DFT results

According to DFT-PBE, Au has a density of states within about 0.2 eV of the Fermi level of 0.281 states/eV per atom and a mean Fermi velocity of 13.48 10⁵ m/s.
At the DFT-PBE level, rhombohedral Sb (remark: doubtful) shows a density of states within about 0.2 eV of the Fermi level of 0.067 states/eV per atom.
At the WC level, a slab model of the (10-10) surface of PdTe₂ (~11 Å thick) (remark: doubtful) shows a density of states within about 0.2 eV of the Fermi level of 0.331 states/eV per atom.
At the DFT-PBEsol level, a (100) film of SnBi (about 9 Å thick, with Pb for the outermost Sn) (remark: doubtful) shows a density of states within about 0.2 eV of the Fermi level of 0.474 states/eV per atom.
At the DFT (LDA) level, Al₂CuNi in P4/mmm shows a density of states within about 0.2 eV of the Fermi level of 0.225 states/eV per atom and a mean Fermi velocity of 9.356 10⁵ m/s.
According to DFT-PBEsol, ThCr2Si2-type Pd₂BaAs₂ in I4/mmm has a density of states within about 0.2 eV of the Fermi level of 0.438 states/eV per atom.
According to DFT-PBEsol, the (110) surface of CuRu₂Ti in P4/mmm (thickness t = 8.7 Å) has a density of states within about 0.2 eV of the Fermi level of 1.148 states/eV per atom.
According to DFT-r2SCAN, the (10-10) surface of breithauptite (NiSb) (thickness t = 10.2 Å) has a density of states within about 0.2 eV of the Fermi level of 0.603 states/eV per atom.
At the DFT-PBEsol level, the (010) surface of NiIrGe₂ in P2₁/m (thickness t = 3.6 Å) shows a density of states within about 0.2 eV of the Fermi level of 0.662 states/eV per atom.
According to DFT-r2SCAN, the (001) surface of FeB-type MnB (thickness t = 4.1 Å) has a density of states within about 0.2 eV of the Fermi level of 0.540 states/eV per atom, a spin polarisation near the Fermi level of -66.78 % and a largest spin moment on one atom of 3.545 μB.
According to PBE+D3(BJ), the (10-10) surface of Si₂CGe in P6₃mc (thickness t = 14.7 Å) has a density of states within about 0.2 eV of the Fermi level of 0.225 states/eV per atom.
According to PW91, the (110) surface of L10 FeNi in P4/mmm (7.0 Å film) has a density of states within about 0.2 eV of the Fermi level of 1.044 states/eV per atom, a spin polarisation near the Fermi level of -65.82 % and a largest spin moment on one atom of 2.901 μB.
According to r2SCAN+rVV10, the (110) surface of Zn₂AuNi₂Ti in P4mm (thickness t = 4.2 Å) has a density of states within about 0.2 eV of the Fermi level of 0.664 states/eV per atom.
According to DFT-r2SCAN, a two-dimensional crystal of ZrSeTe in P3m1 (1L nanosheet) has a density of states within about 0.2 eV of the Fermi level of 0.181 states/eV per atom.
At the DFT-PBEsol level, the (0001) surface of hcp Fe in P6₃/mmc (thickness t = 7.7 Å) (remark: doubtful) shows a density of states within about 0.2 eV of the Fermi level of 1.661 states/eV per atom.
According to rSCAN, hcp Ag in P63/mmc has a density of states within about 0.2 eV of the Fermi level of 0.279 states/eV per atom.
According to rVV10, Sc3Pb in I4/mmm has a density of states within about 0.2 eV of the Fermi level of 1.413 states/eV per atom and a mean Fermi velocity of 1.759 10⁵ m/s.
According to DFT-PBE, the (001) surface of CuAl₂ in Immm (thickness t = 4.1 Å) has a density of states within about 0.2 eV of the Fermi level of 0.387 states/eV per atom.
According to DFT-r2SCAN, a two-dimensional crystal of SnZrSe₄ in P2/m (2-layer) has a density of states within about 0.2 eV of the Fermi level of 0.165 states/eV per atom.
At the DFT-r2SCAN level, CuAg₂Sb in Pmn2₁ shows a density of states within about 0.2 eV of the Fermi level of 0.204 states/eV per atom.
According to DFT-PBEsol, the (001) surface of MnP-type NiSi in Pnma (8.4 Å film) has a density of states within about 0.2 eV of the Fermi level of 0.527 states/eV per atom.
According to DFT-r2SCAN, Ti2GaAl in Pmmm has a density of states within about 0.2 eV of the Fermi level of 0.708 states/eV per atom, a shear modulus (Hill average) of 81.25 GPa and a Young's modulus (Hill average) of 200.2 GPa.
At the DFT (LDA) level, the (001) surface of Sr in Im-3m (16.3 Å film) (remark: doubtful) shows a density of states within about 0.2 eV of the Fermi level of 1.466 states/eV per atom.
At the DFT-PBEsol level, Al₃Cu₂Ir in Cmmm shows a density of states within about 0.2 eV of the Fermi level of 0.242 states/eV per atom, a shear modulus (Hill average) of 66.64 GPa, a Young's modulus (Hill average) of 176.6 GPa, a Poisson's ratio (Hill average) of 0.325, a longitudinal speed of sound in a polycrystal of 5.504 km/s and a transverse speed of sound in a polycrystal of 2.804 km/s.